Calculated properties

[rev-vdW-DF2] Zn₃HgW₂O₈ (zinc mercury tungsten oxide) (space group P1, #1), under uniaxial strain of -2.4% in the [001] direction: calculated Eg (direct) = 1.292 eV